Calculated properties

Compound  Symmetry  System  Theory  Remark  Surface energy per unit area [J/m²]
(10-10)-oriented PdSn surface  P63/mmc, #194  14.1-Å-thick slab  r2SCAN  -  1.0
(100)-oriented LaPdSb2 surface  P4/nmm, #129  9.0-Å-thick slab  PBEsol  -  0.9
GaAl4N5  I-4  (100) surface, 13.9 Å film  PBEsol+D3(BJ)  doubtful: it includes the strain energy of another functional's geometry  4.5
(010)-oriented BeZnS2 surface  Pmc21, #26  6.3-Å-thick slab  HSEsol  doubtful: it includes the strain energy of another functional's geometry  0.6
AuCu3-type YSn3  Pm-3m  (111) surface, 5.4 Å film  PBEsol  -  0.6
(001)-oriented BaIr2 surface  P4332, #212  10.0-Å-thick slab  LDA  doubtful: it includes the strain energy of another functional's geometry  1.9
Pb4SnSSe4  C2/m  (100) surface, 12.3 Å film  r2SCAN+SOC  doubtful: it includes the strain energy of another functional's geometry  0.3
(100)-oriented orthorhombic CdSnO3 surface  -  11.2-Å-thick slab  r2SCAN+rVV10  -  1.6